First-principles data

Formula; Case; Theory; Remark; Result
hexagonal AlN (P63mc) with Te substituting for 6.25% of the N atoms (3.0×10²¹ cm⁻³); periodic charge-neutral doping, pristine r2SCAN lattice constants, SOC not included; r2SCAN meta-GGA; "not checked against measurements; the structure may be peculiar to so small a cell"; "calculated mean energy of the third-lowest minority-spin impurity band in the gap (above the valence band edge) 4.26 eV; calculated bottom of the third-lowest minority-spin impurity band in the gap (above the valence band edge) 3.63 eV; calculated top of the third-lowest minority-spin impurity band in the gap (above the valence band edge) 4.55 eV; filling of the third-lowest minority-spin impurity band in the gap 0.0 %; share on Te of the third-lowest minority-spin impurity band in the gap 1 %; share on Te's neighbors of the third-lowest minority-spin impurity band in the gap 41 %"
hexagonal GaN (P63mc) with Sn substituting for 2.78% of the N atoms (1.2×10²¹ cm⁻³); periodic charge-neutral doping, pristine r2SCAN lattice constants, SOC not included; LAK on r2SCAN geometries; not checked against measurements; "calculated mean energy of the third-lowest minority-spin impurity band in the gap (above the valence band edge) 2.17 eV; calculated bottom of the third-lowest minority-spin impurity band in the gap (above the valence band edge) 2.04 eV; calculated top of the third-lowest minority-spin impurity band in the gap (above the valence band edge) 2.37 eV; filling of the third-lowest minority-spin impurity band in the gap 14 %; share on Sn of the third-lowest minority-spin impurity band in the gap 35 %; share on Sn's neighbors of the third-lowest minority-spin impurity band in the gap 24 %"